A H(i)-S(N) pair in wurtzite gallium(III) nitride (space group P63mc, No. 186) (total magnetic moment 0 μB for q = +2 and 1 μB for q = +1) was studied in HISS (remark: one charge is never the lowest (negative U); the pair isn't bound at some charges; from an extrapolated curve; such values missed their lab check), where its Franck–Condon energy EFC in final charge state +1, from the ground-state geometry of initial charge state +2 equals 0.99 eV and its Huang–Rhys factor in charge state +1, starting from the geometry of charge state +2 equals 25.
Within harmonic transition-state theory on optB88-vdW//rev-vdW-DF2, the reaction Co(tmeda)Cl2* + Si* → Co(tmeda)Cl* + SiCl* on Si-terminated CoSi2(111) (tmeda: tetramethylethylenediamine) (remark: the same calculation in rev-vdW-DF2 missed its lab check on barriers; the barrier may be too low, as DFT didn't follow the whole path; a lower minimum lies just before the saddle) is found to have a lg(kf/s⁻¹) at 200 °C, site-normalised, unit coverages of 11.8, a lg(kf/s⁻¹) at 300 °C, site-normalised, unit coverages of 11.7 and a lg(kf/s⁻¹) at 400 °C, site-normalised, unit coverages of 11.6.
interstitial F atom in the vicinity of the a-Al2O3/a-InGaZnO4 interface (depth of 0.2 Å in amorphous Al2O3 from interface 1, 2 Al neighbor(s) in charge state +1, 3 Al neighbor(s) in charge state -1) was studied in HSE (remark: one site in one model), where its net spin moment of the cell at charge 0 equals 1 Bohr magnetons, its distance from the F atom to its nearest bonded neighbor, Al, in the 0 charge state equals 1.917 angstrom, its IAO atomic charge of F for the defect in charge state 0 equals -0.49 e and its Hirshfeld spin on the main spin-bearing atom, O, q = 0 equals 0.45 Bohr magnetons.
The point defect Sc(Si) in disilicon dinitride oxide (Si2N2O) (space group Cmc21, No. 36) (charge +1, spin 1, about C1 symmetry, nucleus: N with 2 Si at 1.73 Å and 1 Sc at 2.08 Å, 3.0 Å from the atom with the most spin) was studied in r²SCAN on HSE06 geometries, where its CQ(¹⁴N) equals 4.36 MHz and its Voronoi spin population of the atom equals 0.626 electrons.
Within rev-vdW-DF2//r²SCAN+rVV10, the ligand transfer F* + SnCl4 → Cl* + SnFCl3, which hands Cl to a top Si atom (originally bonded to 3 O and 1 F) on amorphous SiO2 surface with an F coverage of 4.1 nm⁻² (1.45 nm² slab cell) (remark: not checked against measurements; one patch of a glass that a learned potential made; the surface is metastable, as it has a lower form) is found to have an adsorption energy of the unreacted molecule (negative = exothermic) of -0.49 eV, a reaction energy at infinite separation of both reactants and products of 0.85 eV, a reaction energy to the adsorbed products, referenced to the separated reactants, excluding desorption of 0.75 eV and a ΔE_des of the gaseous product of 0.11 eV.
Within PBEsol + Landauer transport, the Σ7 (0001) twist grain boundary in hcp Ti (remark: the same calculation in r2SCAN missed its lab check; its magnetic state is unsure) is found to have a specific resistance of 1.94 fΩ m², an electron reflection coefficient R (mean) of 58.1 % and an area-normalized Landauer conductance of 0.2993 ×10¹⁵ S/m².
the reaction IrCl(CO)* → IrCl* + CO* on Si-terminated IrSi(011) (axes b < a < c) precovered with 2.5 Cl per nm² (slab cell with a surface area of 1.57 nm²) was studied in RPBE//rev-vdW-DF2 (remark: an adsorbed state may be short-lived), where its intrinsic activation energy of the surface step, from the adsorbed reactant equals 0.85 eV.
Within RPBE//rev-vdW-DF2, cyclo-CH2CH2CH2CH2CHCH adsorbed on Ir(100) (remark: the same calculation in rev-vdW-DF2 missed its lab check) is found to have a ΔE_ads (negative for stable adsorption) of -0.33 eV and an E_form using CH4 gas and H2 gas as references of 5.69 eV.
An ordered monolayer of the sulfonic acid C4H10O3S (R-SO3H → RSO3* + ½ H2, R = butyl) on bare Ni(111) surface (molecules packed at 4.81 per nm², 1 to a cell) was studied in BEEF-vdW on rev-vdW-DF2 geometries (remark: not checked against measurements; uncertain by about 0.2 μB), where its FM slab spin moment difference, coated minus uncoated equals 0.2 μB per molecule.
Within HISS + one-dimensional multiphonon theory with HSE06 coupling, Si on Al's site next to interstitial H in α-Al2O3 (space group R-3c) (net spin 1 μB at charge -1 and 0 μB at charge -2, in a metastable form at charge -1) (remark: it has rearranged away from the named sites; such values missed their lab check badly, and real capture can be far faster) is found to have a direct multiphonon electron capture cross-section at 300 K, charge state -1 of 1e-15 cm².
O3 adsorbed on bare RuO2(110) (coverage 0.85 per nm², intact) was studied in r²SCAN+rVV10 (remark: the slab's magnetism is unchecked; the slab's magnetism is probably much exaggerated; at best metastable, as a reacted form is lower in r2SCAN+rVV10), where its shortest O(adsorbate)-Ru(surface) bond length equals 1.94 angstrom and its largest O-O bond length change upon adsorption equals 0.140 angstrom.
Ga on Hf's site near the interface of amorphous HfO2 on amorphous InGaZn4O7 (6.0 Å into the amorphous HfO2 from interface 2, at a site bonded to 6 O) was studied in HSE (remark: one site in one model; involves a charge at which the stack's own anions bond to each other; this method missed its lab check; includes rebonding), where its ΔQ = (Σ mi ΔR_i²)^½ between charge states +1 and -1 equals 11.9 amu^½ Å.
Within PBEsol on HSE06 geometries, the point defect Fe(i) in zinc blende gallium(III) arsenide (charge +2, spin 2, about C3v symmetry, nucleus: Ga with 4 As at 2.43 to 2.54 Å and 1 Fe at 2.86 Å, 2.86 Å from the atom with the most spin, mean of 3 alike) is found to have a Voronoi spin population of the atom of 0.021 electrons.
A N(O)-Al(Hf) pair in ordered Hf0.5Zr0.5O2 (space group Pc, No. 7) (polar orthorhombic phase, Hf and Zr in alternate (001) planes, charge -1, spin 1/2, on the O site with 2 Hf and 1 Zr at a mean 2.11 Å, about C1 symmetry, nucleus: O with 1 Hf at 2.02 Å and 2 Zr at 2.02 to 2.12 Å, 2.9 Å from the atom with the most spin) was studied in DD-PBE0 on HSE06 geometries (remark: this charge is never the stable one), where its ¹⁷O A_iso equals -6.97 MHz, its ¹⁷O anisotropic hfi parameter (A∥ − a)/2 equals -2.79 MHz, its electric quadrupole interaction constant eQV_zz/h of O-17 equals -0.96 MHz and its Voronoi spin population of the atom equals 0.017 electrons.
A metal with a share of the trapped electrons at an O vacancy holding one H (charge -1; with two electrons trapped on metals) in amorphous In-Ga-Zn oxide (In:Ga:Zn = 2:3:1) was studied in r²SCAN (remark: such values missed their lab check, which had only other elements; a learned potential made the glass; some sites may ionize in a larger cell; some sites aren't minima in HSE06; some sites include a lasting rearrangement of the glass; most sites are probably less stable than at charge +1), where its average absolute ¹¹⁵In quadrupole coupling constant C_Q for the 3 sites where In is bonded to 5 O equals 224 MHz.
Within r²SCAN+rVV10, a single Fe adatom on monolayer 1T-HfS2 (unreacted with the surface) (remark: this method missed its lab check) is found to have a binding energy relative to the free atom (positive = bound) of 3.61 eV.
Within r²SCAN on r²SCAN+rVV10 geometries, an N atom (bonded to H and 2 C, and to Si of the surface) of intact adsorbed HNMe2 on beta-Si3N4 (10-10) (clean surface) (at a coverage of 0.76/nm²) (remark: a bond of the surface opens) is found to have a Q_Bader of N (ground state) of -1.37 e, a q_Bader(N) with the core hole (hole charge included) of -1.29 e and a number of electrons gained by the adsorbate on core-hole formation from Bader analysis, which overestimates the charge transfer of 0.15.
A Ga atom (bonded to 5 O; to 4 O without the defect; 3.13 Å from the defect) at an O vacancy (charge +2; the missing O was bonded to 2 Ga and 1 Zn; nearest metals Ga at 2.3 Å, Zn at 2.3 Å, Ga at 2.4 Å, Ga at 3.1 Å and Ga at 3.4 Å) in amorphous gallium-zinc oxide (2:1 Ga:Zn) was studied in LAK on r²SCAN geometries (remark: such values missed their lab check; a learned potential made the glass), where its gallium-71 quadrupolar coupling C_Q equals -15.6 MHz.
Within r²SCAN, the point defect S(Zn) in zinc blende ZnS (total magnetic moment 1 μB for q = +1 and 0 μB for q = 0) is found to have a ΔQ in the one-dimensional configuration coordinate diagram (+1/0) of 5.30 amu^½ Å and a maximum displacement of any atom between the q = +1 and q = 0 geometries of 0.65 angstrom.
Within r²SCAN, tetragonal P42/nmc ZrO2 co-doped with V on 6.25% of cation sites and N on 3.12% of anion sites (zero external stress, random alloy modelled by one Zr30V2O62N2 SQS) (remark: not checked against measurements) is found to have an ε∞ (mean) of 5.27.
Within r²SCAN on r²SCAN+rVV10 geometries, a surface W atom (bonded to 2 H, O and 10 W; 1.2 Å below the adsorbate-free surface's top heavy atom) beside the adsorbed product of the step H2 → H* + H* (H2 dissociates at a bond to H) on W(110)-(2×1) with 0.5 ML of O in threefold hollow sites (at a coverage of 0.88/nm²) (remark: the product may have lower forms) is found to have a Q_Bader of W (ground state) of 0.65 e and a q_Bader(W) with the core hole (hole charge included) of 0.09 e.
Within r²SCAN+rVV10, the reaction O-H* + O-Zr(C5H5)(NMe2)2* → (O)2Zr(C5H5)(NMe2)* + HNMe2 (later ligand exchange; following O-H* + ZrCp(NMe2)3 → O-Zr(C5H5)(NMe2)2* + HNMe2; the grafted Zr is bonded to one O and one OH of the surface) on hydroxylated hexagonal La2O3(0001), with 10.0 OH per nm² (1.20 nm² cell) (remark: other bonds change too) is found to have a zero-point-energy correction to the energy barrier from the initial state of the path of -0.09 eV.
Within RPBE on r²SCAN geometries, vacancy-mediated migration of osmium in Al1 N2 Ti1 (space group I41/amd, No. 141) (ordered alloy, substitutional on the N site, paired with a N vacancy) (remark: not checked against measurements; activation energies built on it missed their lab check) is found to have a migration barrier in all three dimensions of 3.24 eV and a highest saddle-point energy for solute jumps, relative to the most stable solute–vacancy pair of 1.00 eV.
Within r²SCAN-D4/SMD//B3LYP-D4 with 12 explicit outer waters, the reaction [TiO(H2O)5]²⁺ + C10H16N2O8 ⇌ [Ti(C10H14N2O8)(H2O)2]²⁺ + 4 H2O in aqueous solution (ligand, in any protonation state: ethylenediaminetetraacetate) (remark: not checked against measurements, and ωB97M-V/SMD's mean absolute error on binding constants is 2.5 log units; a species often fell apart among outer waters) is found to have a decimal logarithm of the equilibrium constant K at 25 °C of 7.0.
A Si(C)-Mg(Si) pair in 4H-carborundum (4H polytype, charge -1, spin 1/2, on the quasi-cubic site of C and the quasi-cubic site of Si, about C3v symmetry, nucleus: Mg with 4 C at 2.03 to 2.41 Å and 4 Si at 2.40 to 2.64 Å, part of the defect, 2.4 Å from the atom with the most spin) was studied in HSE (remark: the isotropic part lacks core polarization), where its smallest-magnitude principal value of the ²⁵Mg hyperfine tensor equals -1.94 MHz, its intermediate-magnitude principal value of the ²⁵Mg hyperfine tensor equals 6.06 MHz and its principal value of A(²⁵Mg) with the greatest magnitude equals 6.06 MHz.
H interstitial defect in the vicinity of the orthorhombic HfO2(100)/a-SiO2 interface (site 3.5 Å deep in the orthorhombic HfO2 from interface 1, bound to 1 O (charge +1) or to 3 Hf (charge -1)) was studied in HSE (remark: one site in one model; a metastable level; the H stays a proton, with its electrons on the stack's own atoms; this method missed its lab check; includes rebonding), where its vertical 0→+1 CTL above the VBM of o-HfO2 equals 3.66 eV, its reorganisation energy released in charge state +1 after vertical charge transition from 0 equals 1.83 eV and its ΔQ = (Σ mi ΔR_i²)^½ between charge states +1 and 0 equals 4.8 amu^½ Å.
Within r²SCAN+rVV10, the band of the symmetric C-H stretch of CH3 bonded to C (2 modes per cell) at the reacting site before the step ZnEt* → Zn* + Et* (earlier: ZnEt2 dissociates at its bond to Et) on clean Ru(0001) surface (1.0 nm² per periodic cell) (remark: not checked against measurements) is found to have an IR intensity per cell with the field normal to the surface of 13 km/mol.
The recoil ejection of F from the surface of pristine Cu(111) after an uptake of 9.1 F atoms nm⁻² (0.66 nm² slab at 0 K, outermost F with 3 bonds to substrate Cu, launched at 4.12 eV along the outward normal, single run) was studied in r²SCAN molecular dynamics, where its increase in potential energy at t = 8.55 fs equals 0.90 eV, its increase in potential energy at t = 19.05 fs equals 2.17 eV, its increase in potential energy at t = 33.12 fs equals 2.96 eV, its increase in potential energy at t = 47.94 fs equals 3.25 eV and its increase in potential energy at t = 67.54 fs equals 3.46 eV.
Within HSE06 ΔSCF on r²SCAN+rVV10 geometries, a C atom (bonded to H and 2 O) of intact adsorbed HCOOH on wurtzite ZnO(10-10) bearing 11.9 F per nm² after fluorination (at a coverage of 0.75/nm²) (remark: not checked against measurements; the surface is metastable, as it has a lower form; at best metastable, as a reacted form is lower; less sure, as electrons probably drifted into a level that the hole pulls down) is found to have an EB(C 1s) − EB(C 1s of gaseous HCOOH, site bonded to H and 2 O) of 0.15 eV.
One impact of a neutral 15 eV Ar atom on bare Ge(100), with buckled dimers (p(2×2)) (incident along the normal, on a line that passes 1.00 Å from Ge 1.6 Å below the top and 1.57 Å from Ge 3.0 Å below the top, slab at 0 K, depths below the host's highest atom, negative above it) was studied in r²SCAN molecular dynamics (remark: one trajectory, not a mean), where its Ek(slab) after 1.3 fs equals 0.00 eV, its Ek(slab) after 8.9 fs equals 0.00 eV, its Ek(slab) after 16.6 fs equals 0.00 eV, its Ek(slab) after 24.4 fs equals 0.02 eV, its Ek(slab) after 33 fs equals 0.32 eV and its Ek(slab) after 39.2 fs equals 1.33 eV.
Within LAK on r²SCAN geometries, a Zn atom (bonded to 4 O; 3.81 Å from the defect) at an O vacancy (charge +2; the missing O was bonded to 4 In; nearest metals In at 2.4 Å, In at 2.4 Å, In at 2.5 Å, In at 2.6 Å and Zn at 3.7 Å) in amorphous indium-zinc oxide (5:1 In:Zn) (remark: such values missed their lab check; a learned potential made the glass) is found to have a ⁶⁷Zn quadrupolar coupling constant C_Q of 20.5 MHz.
Ag substituted for one Si atom in the top plane of the Si-terminated hexagonal MoSi2(10-11) surface was studied in rev-vdW-DF2 (remark: this method missed its lab check on pure metals), where its formation energy of substitutional Ag on the Si site (referenced to the elemental solids) equals 1.06 eV and its energy of the impurity at this site relative to the same kind of site 4.5 Å deep (negative means more stable here) equals -1.36 eV.